{"formula": "monoclinic CaMnF₆ (010) surface", "sg": "C2/m", "case": "t_film = 5.7 Å", "xc": "DFT-HSE06", "theoretical electronic band gap [eV]": 5.01}
{"formula": "trigonal W₂RuNi₂Si₄ (112̄0) surface", "sg": "P3m1", "case": "t_film = 7.8 Å", "xc": "HISS", "theoretical electronic band gap [eV]": 0.00}
{"formula": "tetragonal SrLa₄Pt₄ (100) surface", "sg": "I4/m", "case": "t_film = 19.1 Å", "xc": "DFT-HSE06", "theoretical electronic band gap [eV]": 0.00}
{"formula": "rhombohedral Pt₂Sn₃ (112̄0) surface", "sg": "R3̄c", "case": "t_film = 10.2 Å", "xc": "r²SCAN+SOC", "theoretical electronic band gap [eV]": 0.00}
{"formula": "triclinic SrMg₅TeSe₅", "sg": "P1", "xc": "evGW0@r²SCAN", "theoretical electronic band gap [eV]": 3.13}
{"formula": "rhombohedral AgInSn", "sg": "R3m", "xc": "DFT-HSE06", "theoretical electronic band gap [eV]": 0.00}
{"formula": "monoclinic Sb₆Se₂Te₇", "sg": "Cm", "case": "isolated sheet, number of layers: 2", "xc": "HSEsol", "theoretical electronic band gap [eV]": 0.69}
{"formula": "Ba4Zn2As2BiSb", "sg": "Pm", "xc": "DFT-PBEsol", "theoretical electronic band gap [eV]": 0.17}
{"formula": "Sc2Ti2Sn2O", "sg": "I4/mmm", "case": "(100) surface, 6.2 Å film", "xc": "DFT-PBEsol", "theoretical electronic band gap [eV]": 0.00}
{"formula": "monoclinic NaO₂Cl (001) surface", "sg": "C2/c", "case": "t_film = 11.4 Å", "xc": "DFT-PBEsol", "theoretical electronic band gap [eV]": 2.45}
{"formula": "Ca6AgGa5", "sg": "Cmmm", "case": "(010) surface, 15.3 Å film", "xc": "HSEsol", "theoretical electronic band gap [eV]": 0.00}
{"formula": "rhombohedral GeSbTe₃", "sg": "R3m", "case": "isolated sheet, 1L nanosheet", "xc": "DFT (LDA)", "theoretical electronic band gap [eV]": 0.00}
{"formula": "rhombohedral V₄W (0001) surface", "sg": "R3̄m", "case": "t_film = 13.0 Å", "xc": "DFT-PBEsol", "theoretical electronic band gap [eV]": 0.00}
{"formula": "orthorhombic Mn₂CoCu₃Ni₂", "sg": "Fmmm", "xc": "BEEF-vdW", "theoretical electronic band gap [eV]": 0.00}
{"formula": "monoclinic Zr₂TaSe₆", "sg": "C2/m", "case": "isolated sheet, number of layers: 2", "xc": "HSE06+D3(BJ)", "theoretical electronic band gap [eV]": 0.00}
{"formula": "orthorhombic V₃C₂ (010) surface", "sg": "Cmcm", "case": "t_film = 4.6 Å", "xc": "DFT-HSE06", "theoretical electronic band gap [eV]": 0.00}